Task: estimate the MACE-MPA-0 (machine-learned potential) result for HgGaS2Cl (space group P2/m).
Answer: polycrystalline shear modulus in the Voigt-Reuss-Hill approximation 11.72 GPa and E_VRH 32.19 GPa